2H-WS2 [P63/mmc], N on S's site next to Nb on W's site, 2H polytype, at the measured lattice, charge 0, atom: W with 1 N at 2.00 Å and 5 S at 2.40 to 2.43 Å, 2.0 Å from the defect | r2SCAN ΔSCF (remark: such values missed their lab check, which had only other elements) | W 4f core-level shift relative to the perfect crystal: -0.15 eV | initial-state W 4f binding-energy shift with respect to the pristine crystal: -0.13 eV | core-hole screening component of the tungsten 4f XPS chemical shift vs. the defect-free crystal: -0.02 eV